Calculated properties

When Au6K4S5 in P-62c is calculated with r²SCAN+rVV10, the density is 6.42 g/cc, the energy relative to competing phases is -13 meV atom⁻¹ and the energy of cohesion is 3.50 eV per atom.
When Al2CuIr in Cmme is calculated with r²SCAN, the density is 9.68 g/cc, the energy relative to competing phases is -39 meV atom⁻¹, the energy of cohesion is 5.27 eV per atom and the D(EF) is 0.08 per eV per atom.
We ran r²SCAN on Sr2ZnSbP in P-6m2 and found that its density is 4.56 g/cc, its energy relative to competing phases is 242 meV atom⁻¹, its energy of cohesion is 3.03 eV per atom and its D(EF) is 0.48 per eV per atom.
We ran r²SCAN+U+rVV10 on SnTe5 in P2/m and found that its density is 6.51 g/cc, its energy relative to competing phases is 42 meV atom⁻¹ and its D(EF) is 0.40 per eV per atom.
When Zr3O3N2 in Cmcm is calculated with r²SCAN+rVV10, the density is 5.09 g/cc, the energy relative to competing phases is 30 meV atom⁻¹ and the energy of cohesion is 7.45 eV per atom.
When Sr2Ca(BO3)2 in C2/c is calculated with r²SCAN, the density is 3.88 g/cc, the energy relative to competing phases is 2 meV atom⁻¹ and the energy of cohesion is 6.30 eV per atom.
We ran r²SCAN on ZrPbO4 in P2_12_12 and found that its density is 7.85 g/cc, its energy relative to competing phases is 34 meV atom⁻¹ and its energy of cohesion is 5.60 eV per atom.
When Fe2P-type dimanganese phosphide is calculated with r²SCAN, the density is 6.26 g/cc, the energy relative to competing phases is 13 meV atom⁻¹, the energy of cohesion is 3.82 eV per atom and the D(EF) is 0.48 per eV per atom. As measured, Mn2P (P-62m) has a density of 6.333 g/cm³ (X-ray).